Computed values

When SnPd4Sb (#99) is calculated with r2SCAN (remark: doubtful: the cell is unstable against strain in DFT), the C11 is 150.9 GPa, the C12 is 127.6 GPa, the C13 is 114.5 GPa, the C33 is 218.9 GPa and the C44 is -74.85 GPa. We ran HSE06 on TiV2Fe (Immm) (remark: without LO-TO splitting) and found that its highest optical phonon frequency at Γ is 341 cm^-1.